Computed values

Within r²SCAN, MgCu4P2 [P42/mnm] (-2.4% biaxial strain in the (001) plane) is found to have a lattice constant a of 6.947 Å, a lattice constant c of 3.831 Å, a density of 6.116 g/cm³, a mean distance to the nearest neighbour of 2.320 Å, a shortest distance from Mg to its first shell of neighbours of 2.651 Å and a longest distance from Mg to its first shell of neighbours of 3.146 Å.